* 4H-SiC(0001), with one H on each top Si atom, etch step (*C)2SiF2 + HF(g) → (*C)SiF3 + *CH (HF breaking the Si-C back bond; once the site has reacted with 1 HF), 0.98 nm² cell: r²SCAN+rVV10 (remark: on the hexagonally stacked one of this polytype's two terraces) highest occupied level of the slab (before the step, relative to vacuum) -6.38 eV, lowest unoccupied level of the slab (before the step, relative to vacuum) -3.60 eV, change in the cell's outward dipole (at the transition state, from the surface before the step) -0.06 e Å
* Si(100)-p(2×2) + 3.4 H/nm², adsorbed on the bare buckled-dimer surface, 1.18 nm² surface cell: HSE06//r²SCAN+rVV10 (remark: r2SCAN+rVV10 missed its lab check on level shifts) highest occupied level of the slab (relative to vacuum) -5.33 eV, lowest unoccupied level of the slab (relative to vacuum) -4.24 eV
* H-covered Ge(111) with one adatom bound to each topmost Ge, etch step (*Ge)3GeH + HF(g) + H2O(g) → (*Ge)2GeHF + *GeH + H2O(g) (HF breaking the Ge-Ge back bond, with H2O as the proton's relay), 1.25 nm² surface cell: r²SCAN+rVV10 (remark: its k-points omit Γ, so the gap may be too wide) highest occupied level of the slab (before the step, relative to vacuum) -4.69 eV, lowest unoccupied level of the slab (before the step, relative to vacuum) -3.21 eV, highest occupied level of the slab (after the step, with any gaseous product gone, relative to vacuum) -4.94 eV
* β-Si<sub>3</sub>N<sub>4</sub>(0001) terminated with 6.0 NH<sub>2</sub> and 6.0 NH groups per nm², reaction N-SiH2(NEt2)* + NH2 → N-SiH(NEt2)* + NH3 (hydrogen abstraction by a radical; following N-H* + SiH2(NEt2)2 → N-SiH2(NEt2)* + HNEt2; the grafted Si is bonded to one NH of the surface), 1.50 nm² supercell: r²SCAN+rVV10 highest occupied level of the slab (before the step, relative to vacuum) -4.36 eV, lowest unoccupied level of the slab (before the step, relative to vacuum) -0.60 eV, change in the cell's outward dipole (at the transition state, from the surface before the step) 0.20 e Å
* initially bare m-ZrO<sub>2</sub>(-111) after substitution of 5.3 O/nm² by 2 Cl per O removed, 1.33 nm² surface cell: r²SCAN+rVV10 (remark: a rebuilt layer, which a real surface needn't reach) highest occupied level of the slab (relative to vacuum) -8.30 eV, lowest unoccupied level of the slab (relative to vacuum) -5.11 eV
* α-cristobalite SiO<sub>2</sub>(101) at a hydroxyl coverage of 4.9 nm⁻² (one OH per silanol Si), reaction O-H* + SiMe3(NHSiMe3) → O-SiMe2(NHSiMe3)* + CH4 (first ligand exchange), 1.63 nm² supercell: r²SCAN+rVV10 highest occupied level of the slab (after the step, with any gaseous product gone, relative to vacuum) -6.51 eV, lowest unoccupied level of the slab (after the step, with any gaseous product gone, relative to vacuum) -1.20 eV, change in the cell's outward dipole (after the step, with any gaseous product gone, from the surface before the step) 0.38 e Å
* fluorinated wurtzite ZnO(0001), with 5.6 bridging F per nm², etch step *ZnF + HF(g) → *ZnF-F + H (on 1 O) (HF splitting its H-F bond), at a site with one O that starts bonded to Zn at 1.93, Zn at 1.93, Zn at 1.93 and Zn at 1.98 Å, 1.08 nm² cell: r²SCAN+rVV10 (remark: the polar slab has an unscreened field) highest occupied level of the slab (before the step, relative to vacuum) -6.82 eV, lowest unoccupied level of the slab (before the step, relative to vacuum) -5.23 eV, change in the cell's outward dipole (at the transition state, from the surface before the step) -0.13 e Å
* dimerized Si<sub>0.5</sub>Ge<sub>0.5</sub>(100)-(2×1) with all dimer atoms singly capped by hydrogen, etch step (*GeH)(*Si)2SiF + HF(g) → (*GeH)(*Si)SiF2 + *SiH (HF breaking the Si-Si back bond), initial coordination shell of Si: F at 1.62 Å, two Si at 2.35 and 2.36 Å, Ge at 2.46 Å, rupture of the 2.36 Å bond, supercell area 1.22 nm²: r²SCAN+rVV10 (remark: its k-points omit Γ, so the gap may be too wide; one random arrangement of the alloy) highest occupied level of the slab (before the step, relative to vacuum) -5.23 eV, lowest unoccupied level of the slab (before the step, relative to vacuum) -3.62 eV